DFT results

Task: estimate the DFT (r2SCAN) result for the (111) surface of Pt2GeSi (P21/m).
Answer: surface energy 1.16 J/m2

Task: estimate the DFT (r2SCAN) result for the (120) facet of Li2MgNi2CuAs3 (Amm2) (ISPIN = 1).
Answer: surface energy 0.94 J/m2

Q: What does DFT (r2SCAN) give for the (31-4) facet of Li3Ag2AuGa4Al2O12 (C2/m)?
A: The surface energy is 1.27 J/m2.

Q: What does DFT (r2SCAN) give for the (012) facet of Ag5MgBeAl5Te12 (P1)?
A: The surface energy is 0.38 J/m2.

Task: estimate the DFT-PBEsol result for the (001) facet of K4Sc14S21 (C2/m).
Answer: surface energy 0.28 J/m2

Task: estimate the DFT (r2SCAN) result for the (103) facet of Cr4ReB3 (I4/mcm).
Answer: surface energy 2.88 J/m2

Task: estimate the DFT (r2SCAN) result for the (110) facet of CaAu5Al (I-4m2).
Answer: surface energy 0.83 J/m2

Task: estimate the DFT (r2SCAN) result for the (210) facet of KLiBaSrH6 (F-43m).
Answer: surface energy 0.18 J/m2

Q: What does DFT (r2SCAN) give for the (100) facet of Nb3V7O20 (Cm)?
A: The surface energy is 1.02 J/m2.

Task: estimate the DFT (r2SCAN) result for the (100) surface of LaCeN3 (Cmcm).
Answer: surface energy 0.80 J/m2

Task: estimate the DFT (r2SCAN) result for the (110) surface of Y3BO6 (Cmc21).
Answer: surface energy 1.42 J/m2

Q: What does DFT (r2SCAN) give for the (001) facet of Na15Mg4Al7Sn4O30 (C2)?
A: The surface energy is 1.31 J/m2.

Task: estimate the DFT (r2SCAN) result for the (111) facet of Tl2Ge2O7 (C2/m).
Answer: surface energy 0.93 J/m2

Task: estimate the DFT (r2SCAN) result for the (102) facet of MgZnAlO2(BO3) (Pmc21).
Answer: surface energy 1.17 J/m2

Task: estimate the DFT (r2SCAN) result for the (010) surface of Ca7CuMg16F48 (C2/m) (remark: may be polar).
Answer: surface energy 0.74 J/m2

Q: What does r²SCAN+rVV10 give for the (102) facet of Li3Ti5Ir3Pt2Sn5 (I-4m2) (remark: may be polar)?
A: The surface energy is 2.03 J/m2.

Task: estimate the DFT (r2SCAN) result for the (110) facet of ThFe2B2 (Fddd) (ISPIN = 1).
Answer: surface energy 2.10 J/m2

Task: estimate the r²SCAN+U+rVV10 result for the (40-1) facet of KCu6O8 (C2/m) (remark: may be polar).
Answer: surface energy 0.38 J/m2

Task: estimate the DFT (r2SCAN) result for the (01-12) surface of Li3Ga3N4 (R3m) (remark: may be polar).
Answer: surface energy 1.23 J/m2

Task: estimate the DFT (r2SCAN) result for the (110) facet of cadmium oxyorthosilicate (Cd3SiO5) (P42/mcm).
Answer: surface energy 0.75 J/m2

Q: What does DFT (r2SCAN) give for the (10-14) surface of Be6BCl3F12 (R-3m)?
A: The surface energy is 0.35 J/m2.

Q: What does DFT (r2SCAN) give for the (201) facet of Cu3VSe2S2 (Cmm2) (remark: may be polar)?
A: The surface energy is 0.65 J/m2.

Q: What does DFT (r2SCAN) give for the (101) facet of ZnGa5HfN7 (C222)?
A: The surface energy is 1.86 J/m2.

Q: What does r²SCAN+rVV10 give for the (201) facet of stannic sulfide (SnS2) (Pnma) (remark: may be polar)?
A: The surface energy is 0.33 J/m2.

Q: What does DFT (r2SCAN) give for the (101) facet of La2ZrO5 (Pnma)?
A: The surface energy is 0.88 J/m2.

Task: estimate the DFT-PBEsol result for the (100) facet of W3NiGa2C (Fd-3m) (ISPIN = 1).
Answer: surface energy 2.59 J/m2

Q: What does DFT (r2SCAN) give for the (190) surface of Li3MgCd2Te3Br3 (Pmn21)?
A: The surface energy is 0.20 J/m2.

Task: estimate the DFT (r2SCAN) result for the (310) facet of Sc2MnRh (Fm-3m).
Answer: surface energy 1.45 J/m2

Task: estimate the DFT (r2SCAN) result for the (110) facet of La5YTi6Sb6O36 (C2).
Answer: surface energy 1.23 J/m2

Q: What does r²SCAN+rVV10 give for the (110) surface of Ti5Fe2Ru8Sn2Si3 (C2/m) (no spin)?
A: The surface energy is 3.01 J/m2.

Q: What does DFT (r2SCAN) give for the (010) facet of CuZn2GaTe4 (P2221)?
A: The surface energy is 0.41 J/m2.

Task: estimate the DFT (r2SCAN) result for the (1-11) facet of Li3La8CuNb4O24 (P-1).
Answer: surface energy 0.92 J/m2